Calculated properties

Formula, System, Functional, Remark, Stable charge with the Fermi level at the VBM of Al0.25Ga0.75N [e], Stable charge with the Fermi level at the CBM of Al0.25Ga0.75N [e]
O vacancy close to the SiO₂/Al₀.₂₅Ga₀.₇₅N interface for the two polar orientations of Al₀.₂₅Ga₀.₇₅N, "5.6 Å into amorphous SiO₂ from interface 1 (metal-polar Al₀.₂₅Ga₀.₇₅N(0001)/SiO₂), site bonded to 2 Si", TASK, one site in one model; shallow levels aren't counted, 2, 0.00